Task: estimate the DFT (PBE) result for InGa$_{3}$PSb$_{3}$ in R3m, #160.
Answer: ρ 5.178 g/cm³, average nearest-neighbour interatomic distance 2.568 Å, lattice constant a 8.662 Å, cell length c 10.66 Å and average of the 4 shortest interatomic distances from the P site 2.511 Å

Task: estimate the DFT (PBE) result for ordered MnS$_{0.5}$Te$_{0.5}$ in Cm, #8.
Answer: ρ 4.168 g/cm³, average nearest-neighbour interatomic distance 2.518 Å, lattice constant a 15.56 Å, b-axis length 4.233 Å, cell length c 7.372 Å and angle β between the conventional lattice vectors a and c 117.8 deg

Task: estimate the DFT-LDA result for ordered Ti$_{0.5}$Zr$_{0.5}$C in P6$_{3}$mc, #186.
Answer: ρ 4.933 g/cm³, average nearest-neighbour interatomic distance 2.020 Å, lattice constant a 3.601 Å, cell length c 9.781 Å and average of the 4 shortest interatomic distances from the Zr site 2.165 Å

Task: estimate the DFT (PBE) result for Li$_{2}$SrTa$_{2}$Se$_{7}$ in I4/mmm, #139.
Answer: ρ 5.907 g/cm³, average nearest-neighbour interatomic distance 2.626 Å, lattice constant a 5.157 Å, cell length c 21.49 Å and mean first-shell distance at the Se site 2.581 Å